Crystal, Space group, Method, Result
B6HfSc2, "P6/mmm, hexagonal", HSE06, elastic constant C33 432.1 GPa; elastic constant C44 230.8 GPa; Poisson's ratio (Hill average) 0.111; longitudinal speed of sound in a polycrystal 9.243 km/s; transverse speed of sound in a polycrystal 6.114 km/s; elastic Debye temperature 927.3 K
MgNScZr2, "P4/mmm, tetragonal", HSE06, elastic constant C33 209.3 GPa; elastic constant C44 93.43 GPa; Poisson's ratio (Hill average) 0.210; longitudinal speed of sound in a polycrystal 7.077 km/s; transverse speed of sound in a polycrystal 4.289 km/s; elastic Debye temperature 537.0 K
Se6Sn2Ti, "P-31m, trigonal", rVV10, elastic constant C33 41.95 GPa; elastic constant C44 7.79 GPa; Poisson's ratio (Hill average) 0.329
Pd2Ga3, P-3m1, HSE06, elastic constant C33 225.2 GPa; elastic constant C44 43.15 GPa; Poisson's ratio (Hill average) 0.322; longitudinal speed of sound in a polycrystal 4.628 km/s; transverse speed of sound in a polycrystal 2.371 km/s; elastic Debye temperature 312.0 K
Ba2CdF6, "P-3m1, trigonal", PBEsol, elastic constant C33 125.9 GPa; elastic constant C44 35.92 GPa; Poisson's ratio (Hill average) 0.320; longitudinal speed of sound in a polycrystal 4.279 km/s; transverse speed of sound in a polycrystal 2.201 km/s; elastic Debye temperature 293.6 K
La3S2Se, "P-3m1, trigonal", PBEsol, "elastic constant C33 113.0 GPa; elastic constant C44 69.52 GPa; Drude plasma energy (mean over directions) 4.835 eV; Drude plasma energy (in the basal plane) 4.804 eV; Drude plasma energy (along c) 4.896 eV; resistivity times mean free path, ρλ (mean over directions) 13.76 10⁻¹⁶ Ω m²"
LaSc4, "I4/m, tetragonal", PBEsol, "elastic constant C33 58.75 GPa; elastic constant C44 41.01 GPa; Drude plasma energy (mean over directions) 2.816 eV; resistivity times mean free path, ρλ (mean over directions) 14.94 10⁻¹⁶ Ω m²; resistivity times mean free path, ρλ (in the basal plane) 15.77 10⁻¹⁶ Ω m²; Poisson's ratio (Hill average) 0.302"
MoTiZn4, "P4/mmm, tetragonal", PBEsol, "elastic constant C33 152.2 GPa; elastic constant C44 102.6 GPa; Drude plasma energy (mean over directions) 4.516 eV; Drude plasma energy (in the basal plane) 5.145 eV; Drude plasma energy (along c) 2.874 eV; resistivity times mean free path, ρλ (mean over directions) 13.23 10⁻¹⁶ Ω m²"
silver aluminum selenide, "P42/m, tetragonal", r2SCAN, elastic constant C33 48.19 GPa; elastic constant C44 2.57 GPa; Poisson's ratio (Hill average) 0.282; longitudinal speed of sound in a polycrystal 2.099 km/s; transverse speed of sound in a polycrystal 1.156 km/s; elastic Debye temperature 123.5 K
As2ScY, "R-3m, rhombohedral", PBEsol, elastic constant C33 141.2 GPa; elastic constant C44 72.12 GPa; Poisson's ratio (Hill average) 0.238; longitudinal speed of sound in a polycrystal 5.466 km/s; transverse speed of sound in a polycrystal 3.204 km/s; elastic Debye temperature 378.8 K
Mg2HfZrAu4, P4/mmm, PBEsol, elastic constant C33 161.7 GPa; elastic constant C44 57.58 GPa; Poisson's ratio (Hill average) 0.364; longitudinal speed of sound in a polycrystal 3.836 km/s; transverse speed of sound in a polycrystal 1.772 km/s; elastic Debye temperature 225.9 K
tetragonal antiperovskite ClHLi2O, -, rVV10, elastic constant C33 25.36 GPa; elastic constant C44 18.36 GPa; Poisson's ratio (Hill average) 0.287
B3N2P, I-4m2, PBEsol, elastic constant C33 567.7 GPa; elastic constant C44 293.6 GPa; Poisson's ratio (Hill average) 0.148; Vickers hardness (empirical estimate) 38.22 GPa; longitudinal speed of sound in a polycrystal 13.56 km/s; transverse speed of sound in a polycrystal 8.720 km/s
CGeSc2Ti, "P4/mmm, tetragonal", PBEsol, elastic constant C33 317.3 GPa; elastic constant C44 80.66 GPa; Poisson's ratio (Hill average) 0.211; longitudinal speed of sound in a polycrystal 7.313 km/s; transverse speed of sound in a polycrystal 4.427 km/s; elastic Debye temperature 579.6 K
ScNi2Si2, I4/mmm, PBEsol, elastic constant C33 252.0 GPa; elastic constant C44 80.26 GPa; Poisson's ratio (Hill average) 0.317; longitudinal speed of sound in a polycrystal 6.728 km/s; transverse speed of sound in a polycrystal 3.481 km/s; elastic Debye temperature 486.3 K
ZnSnAsSb, R3m, PBEsol, elastic constant C33 91.72 GPa; elastic constant C44 17.61 GPa; Poisson's ratio (Hill average) 0.288; longitudinal speed of sound in a polycrystal 3.789 km/s; transverse speed of sound in a polycrystal 2.067 km/s; elastic Debye temperature 226.8 K
Ca2GaIO6, R3, PBEsol, elastic constant C33 56.60 GPa; elastic constant C44 29.88 GPa; Poisson's ratio (Hill average) 0.270; longitudinal speed of sound in a polycrystal 4.843 km/s; transverse speed of sound in a polycrystal 2.718 km/s; elastic Debye temperature 369.0 K
BiBr6RbSr, "P312, trigonal", HSE06, elastic constant C33 8.35 GPa; elastic constant C44 4.09 GPa; Poisson's ratio (Hill average) 0.324; longitudinal speed of sound in a polycrystal 1.986 km/s; transverse speed of sound in a polycrystal 1.013 km/s; elastic Debye temperature 96.44 K
Hf2Al, P-62m, HSE06, elastic constant C33 205.5 GPa; elastic constant C44 99.05 GPa; Poisson's ratio (Hill average) 0.217; longitudinal speed of sound in a polycrystal 4.582 km/s; transverse speed of sound in a polycrystal 2.753 km/s; elastic Debye temperature 331.3 K
Au2BaGaZn, "I-4m2, tetragonal", PBEsol, "elastic constant C33 79.53 GPa; elastic constant C44 24.32 GPa; Drude plasma energy (mean over directions) 4.685 eV; Drude plasma energy (in the basal plane) 5.211 eV; Drude plasma energy (along c) 3.396 eV; resistivity times mean free path, ρλ (mean over directions) 15.46 10⁻¹⁶ Ω m²"
ZrSn3S3Se5, P3m1, rVV10, elastic constant C33 34.85 GPa; elastic constant C44 8.87 GPa; Poisson's ratio (Hill average) 0.272; hole mass (harmonic mean over directions) 1.018 m_e
Ti4MoCu3, P4mm, PBEsol, elastic constant C33 209.8 GPa; elastic constant C44 70.87 GPa; Poisson's ratio (Hill average) 0.343; longitudinal speed of sound in a polycrystal 5.633 km/s; transverse speed of sound in a polycrystal 2.751 km/s; elastic Debye temperature 379.6 K
As3Co4PS3Se, "R3, rhombohedral", PBEsol, elastic constant C33 292.0 GPa; elastic constant C44 138.4 GPa; highest zone-centre vibration of the computed cell 399.8 cm⁻¹; energy of mixing from Co4P4SeS3 and Co4As4SeS3 in the R3 structure -3.170 meV/atom; Poisson's ratio (Hill average) 0.199; longitudinal speed of sound in a polycrystal 6.940 km/s
InO2Y, "P63/mmc, hexagonal", PBEsol, elastic constant C33 259.5 GPa; elastic constant C44 25.10 GPa; Poisson's ratio (Hill average) 0.349; longitudinal speed of sound in a polycrystal 5.206 km/s; transverse speed of sound in a polycrystal 2.504 km/s; elastic Debye temperature 328.9 K